Computed values

r2SCAN+rVV10 gives AgCuCl4 in C2/c an average volume per atom of 23.1 Å³ per atom. r²SCAN predicts that hexagonal Al2 Sr1 Zn3 in P6/mmm, no. 191 has a CIELAB lightness L* of 85, a CIE 1976 a* coordinate of 1, a CIELAB yellow-blue coordinate b* of -3 and a chroma (C*ab) of 3. r2SCAN+rVV10 gives LiTlPaCl6 in P-31c a spin splitting between the valence band edges of 2.15 eV and an E_CBM(opposite spin) − E_CBM of 0.34 eV. r²SCAN predicts that La5Ti2O12 in C2/m (remark: metallic, and in good metals electrons carry most of the heat) has a K/G of 2.67, a longitudinal speed of sound of 6.01 km s⁻¹, a shear wave velocity of 3.00 km s⁻¹, an average sound velocity of 3.37 km s⁻¹, a θD of 405 K and a theoretical minimum κL of 1.1 W/(m K). r²SCAN gives tetragonal Ca1 F8 Na2 Np1 in I-4m2, no. 119 an in-plane (ab) electron effective mass of 39 mₑ. r²SCAN predicts that monoclinic Na3 Np1 S6 Y2 in C2/m, no. 12 has a convex hull distance ΔE_hull of 2 meV/atom, a cohesive energy (E_coh) of 4.87 eV atom⁻¹, a crystal density of 4.04 g/cm3 and an E_form (SOC) of -2.055 eV atom⁻¹. r2SCAN+rVV10 predicts that monoclinic C6H8CuIN2 in P2_1/c, no. 14 has a Vzz(Cu) of 5.75 ×10²¹ V/m², an asymmetry parameter of the electric field gradient at Cu of 0.83, an absolute value of eQV_zz/h at the copper nucleus of 30.6 MHz, a Cu NQR frequency ν_NQR (highest line) of 16.9 MHz, a Vzz(I) of 26.5 ×10²¹ V/m² and an asymmetry parameter of the electric field gradient at I of 0.43. HSE06 predicts that monoclinic Na1 O7 P2 Ru1 in C2, no. 5 has a calculated E_gap of 2.07 eV. r²SCAN gives tetragonal Co1 Rh1 W2 in I4/mmm, no. 139 an average Bader volume of W of 14.2 Å³, an average Bader volume of Co of 11.5 Å³ and an average Bader volume of Rh of 15.6 Å³. r²SCAN gives Cs3AlH6 in Fm-3m a minimum Al–H interatomic distance of 1.77 Å and a minimum Cs–H interatomic distance of 2.83 Å. r²SCAN predicts that tetragonal C2 Cr1 La2 in P4_2/mnm, no. 136 has a Vzz(La) of -18.8 ×10²¹ V/m², an asymmetry parameter of the electric field gradient at La of 0.47, an absolute value of eQV_zz/h at the lanthanum nucleus of 93.7 MHz, a La NQR frequency ν_NQR (highest line) of 19.6 MHz, a Vzz(Cr) of -2.72 ×10²¹ V/m² and an asymmetry parameter of the electric field gradient at Cr of 0.15. r2SCAN+rVV10 predicts that triclinic C20H14ClNO4 in P-1, no. 2 has an n-type DOS effective mass of 9.1 mₑ, a conduction band effective density of states Nc at 300 K of 6.9e+20 per cm³, a splitting between the lowest and second-lowest conduction bands of 0.00 eV, a hole effective mass mh* of 13 mₑ, a hole DOS mass mdh of 8.2 mₑ and an effective density of states in the valence band at 300 K of 5.9e+20 per cm³. r2SCAN+rVV10 predicts that C8H20Cu4N2O18P4 in P-1 has a Vzz(N) of -6.92 ×10²¹ V/m², an asymmetry parameter of the electric field gradient at N of 0.43, an absolute value of eQV_zz/h at the nitrogen nucleus of 3.42 MHz and a N NQR frequency ν_NQR (highest line) of 2.93 MHz. r²SCAN predicts that tetragonal Mo1 Nb4 W5 in P4/mmm, no. 123 has an absorptive part of the interband relative permittivity at 3 eV of 20 and an absorptive part of the interband relative permittivity at 5 eV of 24. r²SCAN gives orthorhombic Nb1 O6 Ta1 Zn1 in P2_12_12, no. 18 a minimum Nb–O interatomic distance of 1.80 Å, a minimum Ta–O interatomic distance of 1.82 Å and a minimum Zn–O interatomic distance of 2.05 Å. r²SCAN gives TaRhIrGa in I-4m2 a real permittivity ε′ at 633 nm of 14 and an imaginary relative permittivity (2nk) at 633 nm of 23. r2SCAN+rVV10 gives orthorhombic Ac1 Cs1 Hg1 Te3 in Cmcm, no. 63 an average volume per atom of 40.7 Å³ per atom. r²SCAN predicts that tetragonal As2 La2 Mn1 O2 Zn1 in P-4m2, no. 115 has an n-type DOS effective mass of 1.4 mₑ, a conduction band effective density of states Nc at 300 K of 4.3e+19 per cm³, a separation between the lowest conduction band and the next one of the same spin of 0.11 eV, a hole effective mass mh* of 1.3 mₑ, a hole DOS mass mdh of 3.3 mₑ and an effective density of states in the valence band at 300 K of 1.5e+20 per cm³. r²SCAN gives orthorhombic Au2 Hf1 Rh1 in Cmcm, no. 63 an average net Bader charge per Hf atom of 1.89 e, an average net Bader charge per Rh atom of -0.58 e and an average net Bader charge per Au atom of -0.66 e. r²SCAN gives orthorhombic Au1 Pd1 Rh1 Sn1 in Pmmm, no. 47 a minimum Pd–Au interatomic distance of 2.78 Å and a minimum Rh–Sn interatomic distance of 2.78 Å. r²SCAN predicts that monoclinic Rb2S2O3·H2O in C2/m, no. 12 has an electron effective mass me* at 4° from the (001) normal of 0.57 mₑ, an electron effective mass along the b axis of 0.95 mₑ and an electron effective mass in a direction tilted 4 degrees from the a axis of 0.99 mₑ. r²SCAN gives K3YIr2O9 in P63/mmc a calculated E_gap of 0.81 eV. r²SCAN predicts that orthorhombic As2 Se1 Te1 Zr2 in Imm2, no. 44 has a stiffness matrix element C44 of 55.6 GPa, a stiffness matrix element C55 of 84.7 GPa and a stiffness matrix element C66 of 50.7 GPa. r²SCAN predicts that La2RuPd3Ge4 in P-4m2 has an unscreened intraband plasma energy of 3.93 eV, a minimum unscreened plasma energy over polarizations of 1.69 eV, a lowest plasmon frequency of 13.52 eV, a Q_LSP (−ε′/ε″) at 633 nm of 0.21, a solar absorptance of an opaque sample of 43 % and a daylight transmittance of a 10 nm film of 31 %.